Simulation summary

Crystal, Space group, Case, Functional, Remark, Work function Φ [eV]
HgSbAs, P3m1, "(11-20) surface, 15.8 Å film", PBEsol, -, 4.41
HfTi6Sn4, R-3m, "(10-11) surface, 4.8 Å film", HSE06, -, 3.99
Au5In, P2/m, "(110) surface, 11.4 Å film", LDA, "doubtful: the cells may differ in a second way, such as a distortion that only some of them made, so their differences needn't come from the stated change", 5.06
ordered Sc₀.₂In₀.₈N, -, "(100)-cut slab, ~7 Å thick ({310} of the parent cubic lattice)", PBEsol, -, 4.46